- melt-quenched amorphous InGaZnO<sub>4</sub> (quench rate 270 K/ps), O atom (neighbours In at 2.03 Å (which has 5 O), In at 2.07 Å (5 O), In at 2.10 Å (6 O); 2.58 Å from the defect) at an O vacancy holding one H (charge +1; as H on metal; the missing O was bonded to 1 In and 3 Zn; nearest metals Zn at 1.9 Å, Zn at 2.3 Å, In at 2.6 Å, Zn at 2.9 Å and Ga at 3.2 Å): r2SCAN (remark: not checked against measurements; a learned potential made the glass; includes a lasting rearrangement of the glass; without the cell's charged background, about 0.2 eV higher per unit of positive charge; with the core hole its sign may differ) O 1s binding energy shift without final-state effects, relative to the O average in the defect-free film -0.53 eV, ΔE<sub>B</sub>(O 1s, initial state) with respect to the same site in the defect-free cell -1.16 eV